Calculations on the reaction P-O + CH3OH → P-OCH3 + H-O of one molecule with one P-O bond in BPSG oxide with atomic ratios B/Si = 3/14 and P/Si = 2/14 (simulation cell Si28B6P4O75) (at a representative 1.57 Å P–O bond, attacked P coordinated by 4 O, leaving O by 1 P and 1 Si, P–O–Si angle 163°) with r²SCAN+rVV10 (remark: not checked against measurements; the glass is a bond-switching model) yield an energy of the molecule beside the bond before it reacts (relative to the free gas and the empty glass) of -0.67 eV.